Computed values

the study of doping limits (r2SCAN+rVV10, against HSE06's band edges) gives Ba2SiTe4 (P21/m) an n-type doping limit (E_CBM − E_F) of 0.62 eV.

the study of doping limits (r2SCAN+rVV10, against HSE06's band edges) predicts that C2H4O2N2 (#14) has an n-type doping limit (E_CBM − E_F) of 2.91 eV and a p-type pinning level E_pin − E_VBM of 1.96 eV.

the study of doping limits (r2SCAN, against HSE06's band edges) predicts that Nb9VO25 (#82) has an n-type doping limit (E_CBM − E_F) of -0.23 eV and a p-type pinning level E_pin − E_VBM of 2.05 eV.

the study of doping limits (r2SCAN, against HSE06's band edges) gives Ga9As8N (#1) an n-type doping limit (E_CBM − E_F) of -0.20 eV and a p-type pinning level E_pin − E_VBM of -0.51 eV.

the study of doping limits (r2SCAN+rVV10, against HSE06's band edges) predicts that AgGePS (#29) has an n-type doping limit (E_CBM − E_F) of 0.39 eV.

the study of doping limits (r2SCAN, against HSE06's band edges) predicts that NaSCN (#62) has an n-type doping limit (E_CBM − E_F) of 2.18 eV, a p-type pinning level E_pin − E_VBM of 1.16 eV and a larger of the doping-limit offsets E_C − E_lim(n) and E_lim(p) − E_V of 2.18 eV.

the study of doping limits (r2SCAN, against HSE06's band edges) predicts that MgZrO3 (R3c) has an n-type doping limit (E_CBM − E_F) of 0.99 eV and a p-type pinning level E_pin − E_VBM of 2.21 eV.

the study of doping limits (r2SCAN+rVV10, against HSE06's band edges) gives skutterudite Sn3Ir2Te3 an n-type doping limit (E_CBM − E_F) of 0.22 eV and a p-type pinning level E_pin − E_VBM of -0.59 eV.

the study of doping limits (r2SCAN, against HSE06's band edges) gives BaAg2GeS4 (I-42m) an n-type doping limit (E_CBM − E_F) of 0.90 eV.

the study of doping limits (r2SCAN+rVV10, against HSE06's band edges) gives W7MoSe16 (P-6m2) an n-type doping limit (E_CBM − E_F) of -0.96 eV, a p-type pinning level E_pin − E_VBM of -1.70 eV and a lower of the two doping limits, each measured into the gap from its band edge of -1.70 eV.

the study of doping limits (r2SCAN, against HSE06's band edges) gives Ga2SiSe (I-42d) an n-type doping limit (E_CBM − E_F) of 0.487 eV and a p-type pinning level E_pin − E_VBM of 0.34 eV.

the study of doping limits (r2SCAN+rVV10, against HSE06's band edges) predicts that CdBeTe2 (#33) has an n-type doping limit (E_CBM − E_F) of 0.921 eV and a p-type pinning level E_pin − E_VBM of -0.59 eV.